DFT results

1. PbCaCl4 (space group C2/m): DFT (LDA) mean electron mass 0.89 electron masses
2. CoNiV2Sb4 (space group P-3m1), +1.5% biaxial strain in the (0001) plane: PET-OMAD-S (machine-learned potential) volume 18 Å³ per atom
3. FeY2BaO6 (space group R-3): DFT-r2SCAN density of states within about 0.2 eV of the Fermi level 0.467 states/eV per atom, spin polarisation near the Fermi level 100 %
4. ordered ZnS0.5Se0.5 (space group Cmc21): Stillinger-Weber (force field) energy relative to the Pm order 1.533 meV/atom
5. MgAlInS2Te2 (space group C2): DFT-r2SCAN (remark: doubtful) hole mass (harmonic mean over directions) 0.619 m_e
6. AgScSe2 (space group R-3m): DFT-r2SCAN mean electron mass 1.07 electron masses
7. Ga8PAs4Sb3 (space group R3m): PET-MAD-S 1.6 (machine-learned potential) lowest optical phonon at the zone centre (negative if imaginary) 28.39 cm⁻¹
8. HfWO4 (space group P4/nmm), +2% biaxial strain in the (001) plane: DFT (LDA) density of states within about 0.4 eV of the Fermi level 0.666 states/eV per atom